| Formula | Space group | Method | Result |
|---|---|---|---|
| NpK3O2F5 | I41/a | r2SCAN+U | site-resolved magnetic moment (Np) 0.80 μ_B; site-resolved magnetic moment (O) -0.04 μ_B |
| SrAg2AuBr8 | P2/m | r2SCAN+rVV10 | site-resolved magnetic moment (Ag) 0.15 μ_B; site-resolved magnetic moment (Au) 0.03 μ_B |
| CrNa6H8 | Fm-3m | r2SCAN | site-resolved magnetic moment (Cr) 2.46 μ_B |
| CuLiCs2F6 | P-3m1 | r2SCAN | site-resolved magnetic moment (Cu) 1.19 μ_B; site-resolved magnetic moment (F) 0.13 μ_B |
| LiCm2RuO6 | P21/c | r2SCAN | Cm magnetic moment 6.31 μ_B; site-resolved magnetic moment (Ru) -1.50 μ_B |
| Mg5EuAs4 | P-3m1 | r2SCAN | site-resolved magnetic moment (Eu) 6.86 μ_B |
| AmCoO3 | C2/m | r2SCAN+U | site-resolved magnetic moment (Am) 5.47 μ_B |
| CuCaBa3Si6O17 | Ama2 | r2SCAN+U | site-resolved magnetic moment (Cu) 0.72 μ_B |